We ran r2SCAN meta-GGA on Sr2EuBiO6 in P21/c and found that its elastic shear modulus is 59 GPa and its elastic modulus is 152 GPa.
We ran r²SCAN+U on Li2W2O7 in P-1 and found that its elastic shear modulus is 30 GPa and its elastic modulus is 79 GPa.
When Co2Al3 in I4/mmm is calculated with r2SCAN meta-GGA, the elastic shear modulus is 101 GPa and the elastic modulus is 251 GPa.
We ran r2SCAN meta-GGA on Ni<sub>4</sub>La<sub>3</sub>Ge<sub>4</sub> in Immm and found that its elastic shear modulus is 34 GPa and its elastic modulus is 92 GPa.
We ran r2SCAN meta-GGA on YNi3ZnB in P6/mmm and found that its elastic shear modulus is 73 GPa and its elastic modulus is 189 GPa.
We ran r²SCAN+rVV10 on SnBaS<sub>2</sub> in P2<sub>1</sub>/c and found that its elastic shear modulus is 17 GPa and its elastic modulus is 44 GPa.
We ran r2SCAN meta-GGA on Sn<sub>2</sub>AgTe<sub>3</sub> in P-3m1 and found that its elastic shear modulus is 18 GPa and its elastic modulus is 48 GPa.
We ran r2SCAN meta-GGA on TaLiO<sub>2</sub> in P6<sub>3</sub>/mmc and found that its elastic shear modulus is 118 GPa and its elastic modulus is 290 GPa.
When Ga<sub>2</sub>CoMn<sub>3</sub>V<sub>2</sub> in R3m is calculated with r2SCAN meta-GGA, the elastic shear modulus is 54 GPa and the elastic modulus is 141 GPa.
When NaGaTe2 (sodium gallium telluride) in I4/mcm is calculated with r²SCAN+rVV10, the elastic shear modulus is 11 GPa and the elastic modulus is 28 GPa.
We ran r2SCAN meta-GGA on Ba<sub>2</sub>NH (barium nitride hydride) in R-3m and found that its elastic shear modulus is 21 GPa and its elastic modulus is 52 GPa.
When NaFe2GeN in Cmcm is calculated with r2SCAN meta-GGA, the elastic shear modulus is 33 GPa and the elastic modulus is 87 GPa.
We ran r²SCAN+rVV10 on ZrSbSe in Immm and found that its elastic shear modulus is 53 GPa and its elastic modulus is 132 GPa.
When Ta<sub>2</sub>BC in Pmmn is calculated with r2SCAN meta-GGA, the elastic shear modulus is 210 GPa and the elastic modulus is 515 GPa.
We ran r²SCAN+U on Gd<sub>2</sub>NiS<sub>2</sub>O<sub>14</sub>Te<sub>2</sub> in P-1 and found that its elastic shear modulus is 27 GPa and its elastic modulus is 69 GPa.
We ran r2SCAN meta-GGA on CuAu-ordered Ga<sub>2</sub>SbAs and found that its elastic shear modulus is 39.8 GPa and its elastic modulus is 98 GPa.